Within PBEsol, perovskite BaZrO3 with 6 Ca for Ba in 8 formula units (one quasi-random cell, stress-free, space group P42mc, pseudocubic axes a ≤ b ≤ c) (remark: not checked against measurements; the perovskite cell's tilts and polarity may come from its cation order) is found to have a mean bond angle at the anions that join octahedra of 149.9 degrees.
The reaction MoCl5 → MoCl5* (between the inhibitors) at a full inhibitor layer of iodoethane (bound by EtI → C2H4* + I* + ½ H2; 2.7 per nm²) on bare W(110) (1.48 nm² cell, gas at 10 Pa) was studied in transition-state theory on r²SCAN+rVV10 (remark: not checked against measurements; from a constrained structure, not a true saddle; the adsorbed precursor is ionized, so this holds only at about one per cell; the inhibitors move aside, over an unknown barrier; the product can fall back, so it assumes a further step that takes 1 s; the top may be a constrained point on the way into the layer; with estimated vibrations), where its log10 of the net rate per site in s⁻¹, ignoring competing reactions (250 °C) equals 4.1, its log10 of the net rate per site in s⁻¹, ignoring competing reactions (400 °C) equals 3.8 and its log10 of the net rate per site in s⁻¹, ignoring competing reactions (550 °C) equals 0.8.
HfO₂ in the monoclinic P21/c phase (coherent with the (101) plane of the polar phase at -1% biaxial strain, in its own most stable orientation) was studied in r2SCAN (remark: not checked against measurements; the monoclinic phase is strongly distorted), where its mean optical permittivity equals 4.51.
A F-for-O substitution next to a Li-for-Ga substitution in β-Ga₂O₃ (space group C2/m) (most favourable atomic arrangement for each defect charge) was studied in r2SCAN (remark: not checked against measurements), where its transition level above valence band (+1/0) equals 0.32 eV, its pressure coefficient of the transition level's height above the valence band (+1/0) equals -8 meV/GPa and its pressure coefficient of the transition level's depth below the conduction band (+1/0) equals 53 meV/GPa.
interstitial H near the interface of Hf0.5Zr0.5O2/SiO2 on Si(001) (1.4 Å into the amorphous Hf0.5Zr0.5O2 from interface 3, the second interface of SiO2 with Hf0.5Zr0.5O2, bonded to 1 O at charge +1, bonded to 1 Hf + 1 Zr at charge -1) was studied in HSE06 (remark: one site in one model; shallow levels aren't counted), where its stable charge with the Fermi level at the VBM of Si equals 1 e and its stable charge with the Fermi level at the CBM of Si equals -1 e.
Within BEEF-vdW on rescaled rev-vdW-DF2 geometries, subsurface interstitial B under the ferromagnetic Co(0001) surface (energetically most favourable site up to 2.15 Å into the slab, at 2.1 B atoms per square nanometre) (remark: the same calculation in rev-vdW-DF2 missed its lab check on pure metals) is found to have an absorption energy (B taken from gaseous BH3 minus 3/2 H2, negative if exothermic) of -0.27 eV and an energy relative to B on the surface of -0.18 eV.
Within LAK on r²SCAN geometries, an O atom (bonded to 2 In and 1 Ga; 2.84 Å from the defect) at an O vacancy holding one H (charge +1; as H on metal; the missing O was bonded to 2 In, 1 Ga and 1 Zn; nearest metals In at 2.1 Å, Zn at 2.2 Å, In at 2.2 Å, Ga at 2.4 Å and In at 3.6 Å) in In-Ga-Zn oxide (amorphous, 10:1:1 metal atomic ratio) (remark: such values missed their lab check; a learned potential made the glass) is found to have a quadrupole coupling C_Q of ¹⁷O of 4.96 MHz.
one additional F atom incorporated in an amorphous Ta₄N₅ matrix (avg. over cells, w/o ZPE) was studied in r2SCAN (remark: not checked against measurements; an unconverged hop may be higher; for H in metallic glasses such barriers are mostly above the measured ones; a learned potential made the glass), where its activation energy of permeation (per atom, from F2 gas) equals -1.36 eV.